* C6H5N3OS in P21, no. 4, under 2 GPa: r2SCAN+D3(BJ) lowest zone-center optical phonon frequency (negative if imaginary) 36.92 cm-1
* AlCCoFe2 in P4/mmm, no. 123: PBEsol lowest zone-center optical phonon frequency (negative if imaginary) 151.8 cm-1
* AsSSc4SeTe in P2/m, no. 10: PET-OMAD-S (machine-learned potential) lowest zone-center optical phonon frequency (negative if imaginary) 84.21 cm-1
* MoPd3 in P63/mmc, no. 194: EAM (force field) lowest zone-center optical phonon frequency (negative if imaginary) 65.85 cm-1
* IrNi in I41/amd, no. 141: SevenNet-0 (machine-learned potential) lowest zone-center optical phonon frequency (negative if imaginary) 157.2 cm-1
* La2NiPdZn in Imm2, no. 44: PBEsol lowest zone-center optical phonon frequency (negative if imaginary) 77.30 cm-1
* HgIn4S3 in P2/c, no. 13: PET-MAD-S 1.6 (machine-learned potential) lowest zone-center optical phonon frequency (negative if imaginary) 16.80 cm-1
* AuGaS2 in I-42d, no. 122: r²SCAN lowest zone-center optical phonon frequency (negative if imaginary) -46.21 cm-1
* RhPdP in P4/nmm: PBEsol lowest zone-center optical phonon frequency (negative if imaginary) 32.15 cm-1
* C20H12As4S4 in C2/c, no. 15: rVV10 lowest zone-center optical phonon frequency (negative if imaginary) 12.42 cm-1
* Ag2S4SbSc in P2/m, no. 10: PBEsol lowest zone-center optical phonon frequency (negative if imaginary) 26.63 cm-1, absorption edge at α = 10 μm⁻¹ 1.313 eV, spectral reflectance at 589 nm 46.92 %, 589 nm refractive index 4.332, absorption index k at 589 nm 2.053, 193 nm refractive index 1.446
* MoPb3S6Se2 in C2/m, no. 12: PET-MAD-S 1.6 (machine-learned potential) lowest zone-center optical phonon frequency (negative if imaginary) -34.01 cm-1
* As3Ga3InSb in P1, no. 1: PET-OMat-S (machine-learned potential) lowest zone-center optical phonon frequency (negative if imaginary) 42.98 cm-1
* HfPt7 in Fm-3m, no. 225: GFN1-xTB (tight binding) lowest zone-center optical phonon frequency (negative if imaginary) 57.92 cm-1
* FeMn4Ni4Pt in P4mm, no. 99: PBEsol lowest zone-center optical phonon frequency (negative if imaginary) 74.07 cm-1
* HfZrRuNi in P4mm: SevenNet-l3i5 (machine-learned potential) lowest zone-center optical phonon frequency (negative if imaginary) 62.60 cm-1
* CH3F2NOS in P-1, no. 2, under 0.5 GPa: PET-OMAD-S+D3(BJ) (machine-learned potential) lowest zone-center optical phonon frequency (negative if imaginary) 60.07 cm-1
* Mo2NbW in Fm-3m, no. 225: PBEsol lowest zone-center optical phonon frequency (negative if imaginary) 188.4 cm-1
* AlCoPtTi in I-4m2, no. 119: PBEsol lowest zone-center optical phonon frequency (negative if imaginary) 117.8 cm-1
* Bi2PSc6 in P-62m, no. 189: MACE-MPA-0 (machine-learned potential) lowest zone-center optical phonon frequency (negative if imaginary) 68.32 cm-1
* CuHg6 in R-3m, no. 166: PBEsol lowest zone-center optical phonon frequency (negative if imaginary) -37.52 cm-1
* AsAu2KO4 in I222, no. 23: r²SCAN lowest zone-center optical phonon frequency (negative if imaginary) 47.86 cm-1
* W4Ag in I4/m: HISS lowest zone-center optical phonon frequency (negative if imaginary) 126.8 cm-1
* Mo8W in I4/mmm, no. 139: PET-OMat-S (machine-learned potential) lowest zone-center optical phonon frequency (negative if imaginary) 118.2 cm-1